Task: estimate the r2SCAN ΔSCF on r2SCAN+rVV10 geometries result for an N atom (bonded to 2 H and C, and to Ru of the surface) of intact adsorbed (3-aminopropyl)triethoxysilane on Ru(0001) slab with an ordered (2×2) overlayer of O adatoms in threefold hcp positions (¼ monolayer) (at a coverage of 0.57/nm²) (remark: its lab check passed, but had no case like this).
Answer: N 1s BE (vs. EF, one-point calibration to experiment) 399.68 eV

Task: estimate the HSE06 ΔSCF result for a Si atom (bonded to 1 H at 1.48 Å and 3 Si at 2.31 to 2.33 Å; bonded to the added H; 2.1 Å into the Si from the interface) at a Si vacancy with added 3 H (charge +1; 3.3 Å into the Si from the interface) in a stack of SiO2 on (001) silicon (model 3) (remark: atoms' shifts narrowly missed their lab check; one small model of the interface; the frozen core made Si's shifts 12% too large in test molecules).
Answer: defect-induced shift in the Si 2p binding energy of the same atom 0.25 eV

Q: What does r²SCAN give for Ag_Ti at the unstable stacking fault along the 1/3[-12-10] slip path on (10-10) in Ti [P63/mmc] (remark: this method probably overstates the magnetism)?
A: The nearest-neighbour distance of Ag at the site closest to the fault plane is 2.67 Å and the shortest bond length of Ag in the bulk-like region away from the fault is 2.875 Å.

Q: What does r²SCAN give for GaSb [F-43m] (in compression along [110], other stresses relaxed)?
A: The strain perpendicular to both the compression axis and [001] at 0.8% axial shortening is 0.0 %, the strain perpendicular to both the compression axis and [001] at 2% axial shortening is 0.0 %, the strain perpendicular to both the compression axis and [001] at 4% axial shortening is 0.1 %, the strain perpendicular to both the compression axis and [001] at 6% axial shortening is 0.2 %, the strain perpendicular to both the compression axis and [001] at 8% axial shortening is 0.4 % and the strain perpendicular to both the compression axis and [001] at 10% axial shortening is 0.5 %.

Task: estimate the r2SCAN+rVV10 result for the etch step *Al + *OH + HF(g) → *Al-F + H2O(g) (HF turning OH into H2O) on hydroxylated α-Al2O3(1-102) with 4.1 μ1-OH and 4.1 μ-OH per nm² (1.22 nm² surface cell).
Answer: position of the slab's highest filled level prior to reaction, with the vacuum level set to zero -6.53 eV, lowest unoccupied level of the slab relative to the vacuum level before reaction -1.34 eV, highest occupied eigenvalue of the reacted slab, referenced to the vacuum level, with no gas-phase products present -6.79 eV and vacuum-aligned lowest unoccupied level of the product slab, free of gaseous products -1.76 eV

Q: What does one-shot HSE06 on r2SCAN+rVV10 orbitals and geometries give for an m-HfO2 (111) slab in vacuum (P21/c, 6 cation layers) (bare surfaces, 1 Ti at Hf sites per 49 Å² cell, dopants in the central layers, away from both surfaces) (remark: not checked against measurements; the k-mesh can miss a band edge)?
A: The surface ionization potential on the side where the vacuum level lies higher is 7.93 eV, the ionization energy of the surface with the lower vacuum level is 7.72 eV, the EA (higher-vacuum-level surface) is 3.10 eV, the electron affinity Eea of the termination with the lower vacuum energy is 2.90 eV and the calculated E_gap (counting any surface states) is 4.83 eV.

Task: estimate the harmonic transition-state theory on rev-vdW-DF2 result for the reaction Mo(C6H6)2* → Mo(C6H6)* + C6H6* on Mo(321) precovered with 10.8 H per nm² (1.67 nm² cell) (remark: this method missed its lab check on clean surfaces' barriers; no saddle, and the path may rise further; may be too fast, as any rise to the separated fragments isn't counted).
Answer: log10(reaction probability per collision from the gas) at 300 °C, site blocking by the layer ignored 0.0

Q: What does LAK on r2SCAN geometries give for a Ga atom (bonded to 6 O; 3.50 Å from the defect) at an O vacancy holding one H (charge +1; as H on metal; the missing O was bonded to 3 Ga; nearest metals Ga at 1.7 Å, Ga at 2.3 Å, Ga at 2.5 Å, Ga at 2.9 Å and Ga at 3.3 Å) in Ga-Zn-O in the amorphous phase (Ga:Zn at. ratio 5:1) (remark: such values missed their lab check; a learned potential made the glass)?
A: The nuclear quadrupole coupling constant C_Q of ⁷¹Ga is 19.6 MHz.

Task: estimate the r²SCAN result for an O atom (bonded to 3 In and 1 Zn; 3.32 Å from the defect) at an O vacancy (charge 0; the missing O was bonded to 2 In and 1 Zn; nearest metals In at 1.7 Å, In at 2.2 Å, Zn at 2.4 Å, In at 3.0 Å and In at 3.1 Å) in amorphous In-Ga-Zn oxide (In:Ga:Zn = 2:1:3) (remark: not checked against measurements; a learned potential made the glass; with the core hole its sign may differ).
Answer: initial-state O 1s core-level shift (CLS) from the mean O binding energy in the defect-free film 0.41 eV and O 1s BE shift (initial state only, same atom, defective minus pristine) -0.06 eV

Task: estimate the RPBE result for a single Cr adatom on Ag(100) (remark: the same calculation in r2SCAN+rVV10 missed its lab check on barriers).
Answer: lowest-barrier direction's hop activation energy 0.439 eV and Ea for exchange with a surface atom 0.423 eV

Task: estimate the DLPNO-CCSD(T)/CBS//B3LYP-D4 plus ωB97M-V/SMD solvation result for the aqueous reaction HOCl + SiH(OH)(SiH3)2 → HCl + SiH(OH)(SiH3)(OSiH3) (undissociated molecules at 1 mol/L in pure water, no explicit solvent) (remark: checked against only a few measurements).
Answer: change in Gibbs energy on reaction at 25 °C -446.0 kJ/mol

Task: estimate the DD-PBE0 on HSE06 geometries result for vanadium on a lattice site in cubic diamond (C) (charge -1, spin 1, about Td symmetry, nucleus: C with 4 C at 1.54 Å, 3.56 Å from the atom with the most spin, mean of 6 alike).
Answer: A_iso(¹³C) -0.01 MHz, b(¹³C) (where A∥ = a + 2b) 0.46 MHz and Voronoi atomic spin population ρ 0.000 electrons

Task: estimate the HSE06 ΔSCF on r2SCAN+rVV10 geometries result for an F atom (bonded to Ge of the surface; F-surface Ge 1.79 Å) of reacted XeF2 (split into Xe (with no bond to the surface) and 2 × F (on Ge)) on Ge(100)-(2×1), with one H on each dimer atom (coverage 0.78 per nm²) (remark: its lab check passed, but had no case like this; other products may be lower).
Answer: F 1s binding energy (referenced to the vacuum level of the adsorbate-free surface, calibrated to one measured line) 689.10 eV

Task: estimate the r2SCAN+rVV10 result for antipolar Pbca-ZrO2 with 6.25% of the host cations replaced by calcium and 3.12% of the oxygen sites left vacant to compensate (in-plane lattice fixed to the polar phase's (111) plane at +2% biaxial strain, most stable orientation of this phase, one Zr30Ca2O62 special quasirandom structure).
Answer: volume per cation 34.78 Å3 and (σxx + σyy)/2 with z along the plane normal, tensile positive 5.8 GPa

Task: estimate the ωB97X-D3(BJ) result for the transition state of the gas-phase oxygen transfer IrCl(CO)3 + N2O → IrOCl(CO)3 + N2 (singlet path).
Answer: modulus of the imaginary frequency ω‡ 672 1/cm and net charge of the first reactant fragment from Hirshfeld population analysis 0.22 e

Q: What does HSE06 on r2SCAN+rVV10 geometries give for wurtzite BeO alloyed with Zn at 16.7% of the cation sites (zero stress, one Be40Zn8O48 SQS supercell, best unconstrained minimum-energy path found for switching 48 f.u.)?
A: The calculated E_gap (at the transition state) is 6.47 eV.